First-principles data

monoclinic GaAgSeSO8 (space group Cm) by SevenNet-l3i5 (machine-learned potential) (remark: doubtful: the cell and its end members may not have kept one structure) → formation energy referenced to the C2/m phases of AgGaSe2O8 and AgGaS2O8 5.501 meV/atom